Calculated properties

(110) cubic BaZrO3 surface, outermost layer a half layer of O, subsurface BaZrO, from the bulk band edges by DFT-HSE06 -> electron affinity 2.25 eV